DFT results

crystal; symmetry; case; functional; remark; ν_harm(¹⁵N) − ν_harm(¹⁴N) for isotopic substitution of the defect N [cm^-1]
MgO; Fm-3m; N on O's site, charge +4, Cs symmetry, local vibrational mode: the 3rd highest of 4, mainly a stretch of Mg-N; r²SCAN; "its lab check passed, but had no case like this; may lie within the host's longitudinal optical band"; -1.7